Q: What does r²SCAN+rVV10 give for the PrBi$_3$Se$_6$ (10$\bar{1}$) surface (space group #11)?
A: The γ$_{surf}$ is 0.4 J/m2.

Q: What does r²SCAN give for ZnAlAsS (space group #31)?
A: The electronic part of the relative permittivity at the r²SCAN level is 6.79.

Q: What does AMSET without the carriers' screening of phonons (r²SCAN's bands fitted to HSE06's, with spin-orbit coupling) give for BaCu$_2$O$_2$ (space group #141)?
A: The electron mobility at 600 K (AMSET) is 12 cm²/Vs, the (S²σ)_max (n-type, T = 600 K, AMSET) is 2.5 μW/(cm K²), the AMSET thermopower at n = 10¹⁹ cm⁻³ and T = 600 K is -282 uV/K, the ZT at optimal n-type doping (T = 600 K, assumed κ$_L$) is 0.13, the AMSET electron mobility along the second-best axis at 600 K is 15 cm²/Vs and the Fröhlich scattering rate for electrons in the pristine material at 600 K is 350.5 per ps.

Task: estimate the r²SCAN result for Ce$_5$Si$_3$ (space group #193).
Answer: mean atomic volume 27 Å^3/atom

Q: What does r²SCAN+rVV10 give for NaLi$_2$ErI$_6$ (space group #5)?
A: The heat of formation is -1.5 eV atom⁻¹.

Q: What does r²SCAN+rVV10 give for the Bi$_3$VO$_7$ (001) surface (space group #2)?
A: The γ$_{surf}$ is 0.5 J/m2.

Q: What does HSE06 give for Sr3GaN3 (space group P63/m)?
A: The a-axis lattice thermal conductivity at 300 K (BTE, HSE06) is 4.13 W/(m K), the phononic thermal conductivity κ$_{ph}$ parallel to the crystallographic b axis at 300 K from the BTE at the HSE06 level is 4.13 W/(m K), the c-axis κ$_l$ at T = 300 K obtained by solving the BTE at the HSE06 level is 6.37 W/(m K), the thermal-conductivity-weighted median phonon mean free path at 300 K from HSE06 BTE calculations is 43.7 nm, the directionally averaged lattice thermal conductivity κ$_L$ of the isotopically pure crystal at 300 K from the HSE06 phonon BTE is 4.89 W/(m K) and the τ$_{4ph}$⁻¹/τ$_{tot}$⁻¹ for heat-carrying phonons at T = 300 K (HSE06, Boltzmann equation) is 4.9 %.

Task: estimate the PBEsol result for the Ba$_3$Au$_4$Sn$_4$ (112) surface (space group #71) (remark: perhaps lowered by a distortion).
Answer: γ$_{surf}$ 0.7 J/m2

Task: estimate the strained cells' levels (r²SCAN, without spin-orbit coupling) result for CuAlTeS (space group Cc).
Answer: conduction-band deformation potential 2.3 eV

Q: What does r²SCAN give for Ca$_3$Ir$_4$Ge$_4$ (space group #217)?
A: The heat of formation is -0.7 eV atom⁻¹.

Task: estimate the r²SCAN result for VReO$_4$ (space group #12).
Answer: shear modulus 126 GPa and E-modulus 325 GPa

Q: What does HSE06 give for K2Pb2Ge2O7 (space group P-3)?
A: The computed band gap is 4.1 eV.

Q: What does r²SCAN give for HfSiAs (space group #129)?
A: The shear modulus is 87 GPa and the E-modulus is 213 GPa.

Task: estimate the r²SCAN result for the skutterudite Sn$_3$Ir$_2$S$_3$ (0001) surface (space group #148).
Answer: E$_{vac}$ − E$_{VBM}$ 5.7 eV

Q: What does Boltzmann equation in r²SCAN give for La$_2$InO$_2$ (space group #139)?
A: The Wigner coherence term as a fraction of the total lattice thermal conductivity at 300 K (r2SCAN, Boltzmann transport) is 2.39 % and the mean fractional phonon linewidth ⟨Γ/ω⟩ at T = 300 K from r²SCAN is 2.6 %.

Q: What does r²SCAN+U give for Cu$_2$CoSiO$_5$ (space group #12)?
A: The minimum optical phonon frequency at q = 0 is 111 cm-1.